We ran HSE06-D3(BJ)//r²SCAN+rVV10 on tris(tert-butoxy)(hydroxy)silane adsorbed on a full inhibitor layer of (dimethylamino)trimethylsilane (bound by SiMe3(NMe2) + H* → SiC3H9* + C2H7N; 2.8 per nm²) on amorphous SiO2 with 4.1 OH/nm² (surface cell area 1.45 nm²) (remark: not checked against measurements; one patch of a glass that a learned potential made; the slab has a lower form) and found that its molecular adsorption energy (negative if bound) is -0.80 eV. We ran optB88-vdW//r²SCAN+rVV10 on tetrakis(dimethylamido)hafnium adsorbed on a full inhibitor layer of 1,2-ethanedithiol (bound by ethanedithiol → C2H5S2* + ½ H2; 3.2 per nm²), less one molecule per cell, on bare Ru(0001) (1.57 nm² cell) (remark: not checked against measurements) and found that its molecular adsorption energy (negative if bound) is -1.28 eV. We ran optB88-vdW//r²SCAN+rVV10 on dicarbonyl(cyclopentadienyl)(ethyl)ruthenium adsorbed on a full inhibitor layer of bis(dimethylamino)dimethylsilane (bound by SiMe2(NMe2)2 → SiC4H12N* + C2H6N*; 1.1 per nm²) on pristine (100) surface of TiN (surface cell area 1.78 nm²) (remark: not checked against measurements; its electronic state is in doubt) and found that its molecular adsorption energy (negative if bound) is -0.95 eV. When tetrakis(dimethylamido)hafnium adsorbed on a full inhibitor layer of hexanethiol (bound by HexSH → C6H13S* + ½ H2; 6.1 per nm²) on bare W(110) (1.48 nm² cell) is calculated with rev-vdW-DF2//r²SCAN+rVV10 (remark: not checked against measurements), the molecular adsorption energy (negative if bound) is -0.45 eV. When Mo(CO)6 adsorbed on HfO2 (amorphous, 6.7 surface F per nm²) (surface cell area 1.19 nm²) is calculated with r²SCAN+rVV10 (remark: not checked against measurements; includes a rearrangement of the surface; one patch of a glass that a learned potential made; the slab has a lower form), the molecular adsorption energy (negative if bound) is -0.97 eV. When MoO2Cl2 adsorbed on a full inhibitor layer of (dimethylamino)dimethyl(octyl)silane (bound by SiMe2(nOct)(NMe2) + H* → SiC10H23* + C2H7N; 2.7 per nm²), less one molecule per cell, on amorphous Al2O3 with 7.2 OH/nm² (surface cell area 1.11 nm²) is calculated with r²SCAN+rVV10 (remark: not checked against measurements; it binds more strongly between the inhibitors; one patch of a glass that a learned potential made; the slab has a lower form), the molecular adsorption energy (negative if bound) is -0.52 eV. When (tert-butylimido)tris(dimethylamido)tantalum adsorbed on a full inhibitor layer of butanethiol (bound by BuSH → C4H9S* + ½ H2; 6.1 per nm²) on clean Cu(111) (surface cell area 1.48 nm²) is calculated with optB88-vdW//r²SCAN+rVV10 (remark: not checked against measurements), the molecular adsorption energy (negative if bound) is -0.82 eV.